DFT results

hybrid DFT (HSE06) gives V_N near the Si3N4/GaN interface on the polar faces of GaN (2.2 Å into the amorphous Si3N4 from interface 2, the N face, (000-1), of GaN against Si3N4, at a site bonded to 3 Si) (remark: one site in one model; shallow levels aren't counted; a nearby site is lower; a lower state of another sort isn't counted; its rebonding leaves an atom further out short of a bond) a stable charge with the Fermi level at the VBM of GaN of 3 e and a stable charge with the Fermi level at the CBM of GaN of 1 e.

TASK gives C substituting for N near the interface of Al2O3 on GaN(0001) (6.1 Å into the GaN from interface 2, the N face, (000-1), of GaN against Al2O3) (remark: one site in one model; shallow levels aren't counted) a stable charge with the Fermi level at the VBM of GaN of 0.00 e and a stable charge with the Fermi level at the CBM of GaN of -1 e.

HISS predicts that a Ga vacancy with added H near the interface of Al2SiO5 on GaN(0001) (3.5 Å into the GaN from interface 1, the Ga face, (0001), of GaN against Al2SiO5) (remark: one site in one model; shallow levels aren't counted; the defect moves or rebonds away from this site; includes a wider rearrangement of the stack; a more oxidized form may be more stable) has a stable charge with the Fermi level at the VBM of GaN of 4 e and a stable charge with the Fermi level at the CBM of GaN of -2 e.

TASK predicts that S_N near the SiO2/GaN polar-face interfaces (3.9 Å into the GaN from interface 1, the Ga face, (0001), of GaN against SiO2) (remark: one site in one model; shallow levels aren't counted) has a stable charge with the Fermi level at the VBM of GaN of 1 e and a stable charge with the Fermi level at the CBM of GaN of -1 e.

hybrid DFT (HSE06) predicts that interstitial O near the interface of HfO2 on GaN(0001) (3.5 Å into the amorphous HfO2 from interface 1, the Ga face, (0001), of GaN against HfO2, bonded to 3 Hf + 1 O at charge 0, bonded to 4 Hf at charge -2) (remark: one site in one model; shallow levels aren't counted; includes a wider rearrangement of the stack) has a stable charge with the Fermi level at the VBM of GaN of 0.00 e and a stable charge with the Fermi level at the CBM of GaN of -2 e.

hybrid DFT (HSE06) gives an interface-adjacent H interstitial at the coherent Al0.5Ga0.5N/GaN(0001) heterointerface (6.3 Å into the Al0.5Ga0.5N from interface 1, the Ga face, (0001), of GaN against Al0.5Ga0.5N, bonded to 1 Ga + 1 N at charge +1, bonded to 2 Al + 1 Ga at charge -1) (remark: one site in one model; shallow levels aren't counted; its depth differs with its charge) a stable charge with the Fermi level at the VBM of GaN of 1 e and a stable charge with the Fermi level at the CBM of GaN of -1 e.